Computed values

Sc2Ni3Si4(111) surface in No. 64, non-spin-polarized / r2SCAN / E_surf: 1.76 J/m^2
Nb3Ni3C(111) surface in No. 227, non-spin-polarized / PBEsol / E_surf: 2.41 J/m^2
Sc3MgRu2(001) surface in No. 123 / r2SCAN / E_surf: 0.82 J/m^2
KTl2ScF6 in Fm-3m, (210) surface / r2SCAN (remark: perhaps lowered by a distortion) / E_surf: 0.24 J/m^2
Nb2B3(111) surface in No. 63 / r2SCAN / E_surf: 2.69 J/m^2
Ta5Ga2C3(01-12) surface in No. 166 / r2SCAN / E_surf: 2.09 J/m^2
Y10NiAl3 in P63/mmc, (21-32) surface / r2SCAN / E_surf: 1.16 J/m^2
Y4AuGa12(211) surface in No. 229 / r2SCAN / E_surf: 1.08 J/m^2
Na3CrF6 in P21/c, (101) surface / r2SCAN+U (remark: perhaps lowered by a distortion) / E_surf: 0.52 J/m^2
HfZr5N6(11-21) surface in No. 193 / PBEsol / E_surf: 2.36 J/m^2
TeCl(100) surface in No. 12 / r2SCAN+rVV10 / E_surf: 0.18 J/m^2
CoAlSi(011) surface in No. 11, non-spin-polarized / r2SCAN / E_surf: 1.66 J/m^2